DFT (r2SCAN) gives a Pt substitutional on Al (Pt_Al) in AlGa3P4 (P-43m, No. 215) (ordered phase of the alloy) (remark: this charge state isn't settled) a QTAIM charge of the Pt atom with the defect in the +1 charge state of -0.25 e, a QTAIM charge of the Pt atom with the defect in the 0 charge state of -0.26 e and a QTAIM charge of the Pt atom with the defect in the -1 charge state of -0.34 e.
r²SCAN+rVV10 predicts that a Pt substitutional on Mo (Pt_Mo) in 2H-MoSe2 (P63/mmc, No. 194) has a QTAIM charge of the Pt atom with the defect in the +1 charge state of -0.08 e, a QTAIM charge of the Pt atom with the defect in the -1 charge state of -0.07 e and a QTAIM charge of the Pt atom with the defect in the -2 charge state of -0.07 e.